DFT results

formula; system; method; remark; result
bare cubic TaN(100), distorted; "surface Ta atom (bonded to 5 N, and to C of the adsorbate; 0.6 Å below the adsorbate-free surface's top heavy atom) beside intact adsorbed pyridine, coverage 0.65 per nm²"; r²SCAN ΔSCF on r²SCAN+rVV10 geometries; "its lab check passed, but had no case like this; the thin slab distorts; the surface is metastable, as it has a lower form; the slab is probably too thin, so it may be 0.4 eV off; its calibration, in a metal, may not carry over"; tantalum 4f7/2 electron binding energy below the Fermi level after calibration against a single experimental peak 23.90 eV
bare Ta(110); "surface Ta atom (bonded to H and 10 Ta; level with the adsorbate-free surface's top heavy atom; one of 2 alike) beside reacted MeOH (split into CH3O (on Ta) and H (on Ta)), coverage 0.81 per nm²"; PBEsol ΔSCF on r²SCAN+rVV10 geometries; other products may be lower; "tantalum 4f7/2 electron binding energy below the Fermi level after calibration against a single experimental peak 22.01 eV; Ta 4f7/2 binding energy shift relative to the substrate peak 0.44 eV"